Computed values

[transition-state theory on RPBE//r2SCAN+rVV10] H-terminated Si(100)-(2×1), one H per dimer atom, etch step (*Ge)2(*SiH)SiF + HF(g) → (*Ge)(*SiH)SiF2 + *GeH (HF breaking the Si-Ge back bond; Ge in place of two of the site's Si neighbours), cell area 1.18 nm² (remark: r2SCAN+rVV10 missed its lab check on barriers): log10 of the rate of crossing the barrier in s⁻¹ (from the gas at 1 Torr, per free site, 25 °C) = -20.7, log10 of the rate of crossing the barrier in s⁻¹ (from the gas at 1 Torr, per free site, 250 °C) = -10.6, log10 of the rate of crossing the barrier in s⁻¹ (from the gas at 1 Torr, per free site, 600 °C) = -5.0
[transition-state theory on HSE06-D3(BJ)//r2SCAN+rVV10] hydroxylated α-cristobalite SiO₂(101) with 4.9 single silanols per nm², reaction O-Ta(NMe2)4* + H → O-Ta(NMe2)3(NMeCH2)* + H2 (hydrogen abstraction by a radical; following O-H* + Ta(NMe2)5 → O-Ta(NMe2)4* + HNMe2; the grafted Ta is bonded to one O of the surface), surface supercell of 1.63 nm² (remark: not checked against measurements): log10 of the rate of crossing the barrier in s⁻¹ (from the gas at 1 Torr, per free site, 100 °C) = 4.9, log10 of the rate of crossing the barrier in s⁻¹ (from the gas at 1 Torr, per free site, 200 °C) = 5.0, log10 of the rate of crossing the barrier in s⁻¹ (from the gas at 1 Torr, per free site, 300 °C) = 5.1, log10 of the rate of crossing the barrier in s⁻¹ (from the gas at 1 Torr, per free site, 400 °C) = 5.1
[transition-state theory on HSE06-D3(BJ)//r2SCAN+rVV10] Si0.5Ge0.5(100)-(2×1), with one F on each dimer atom, etch step F2(g) → F (on a further Ge) + F (on its neighbour Ge and a further Ge), with the surface's Ge-Ge parted (the first reaction of F2 near the Si-Ge back bond of (*Ge)(*Si)SiF2; once the site has reacted with 1 F2), at a site where one Si atom starts bonded to F at 1.59, F at 1.59, Si at 2.34, Ge at 2.38 Å, 1.22 nm² cell (remark: r2SCAN+rVV10 missed its lab check on barriers; another bond may react more easily; one random arrangement of the alloy; the saddle may be that of another motion): log10 of the rate of crossing the barrier in s⁻¹ (from the gas at 1 Torr, per free site, 25 °C) = 1.8, log10 of the rate of crossing the barrier in s⁻¹ (from the gas at 1 Torr, per free site, 250 °C) = 2.4, log10 of the rate of crossing the barrier in s⁻¹ (from the gas at 1 Torr, per free site, 600 °C) = 2.9